| compound | space group | system | method | remark | result |
|---|---|---|---|---|---|
| AgNO3 | R-3c | Hg substitutional on Ag, on 1 of 6 sublattice sites | PBE0 | - | calculated E_LUMO − E_HOMO 1.727 eV; net magnetic moment of the simulation cell (spin only) 1 Bohr magnetons; largest atomic spin magnetic moment 0.388 Bohr magnetons |
| Ag2GeHgSe2Te2 | C2 | - | r2SCAN | - | volume 29.4 A^3/atom |
| CaPd4P2 | P42/mnm | La substituting for Ca, 12.5% La | MS-B86bl | - | DOS within ~0.4 eV of EF 0.507 states/eV per atom |
| AsGa4N2P | Cm | (010) surface plane, 8.8 Å slab | LDA | doubtful: it includes the strain energy of another functional's geometry | specific surface energy 0.37 J m⁻² |
| Cu4P2Sc | P4_2/mnm | neutral P vacancy, 28 atoms per supercell | r2SCAN | - | mean outward NN displacement Δr around the defect -0.079 Å; displacement d_max of the most displaced host atom 0.243 Å |
| CuLaNiSi2 | I-4m2 | (100) surface plane, 8.2 Å slab | HSE06 | - | vacuum work function 3.89 eV |
| Co4NbNi | F-43m | neutral antisite Nb on the Co sublattice, 24 atoms per supercell | r²SCAN+rVV10 | - | DOS within ~0.4 eV of EF 0.966 states/eV per atom; near-EF spin polarization -49.21 %; net magnetic moment of the simulation cell (spin only) 21.51 Bohr magnetons; largest atomic spin magnetic moment 1.813 Bohr magnetons |
| Cs4Fe2O5 | C2/c | Zn substitutional on Fe, on 1 of 8 sublattice sites | r2SCAN | not the ground state | net magnetic moment of the simulation cell (spin only) 34 Bohr magnetons; largest atomic spin magnetic moment 3.730 Bohr magnetons |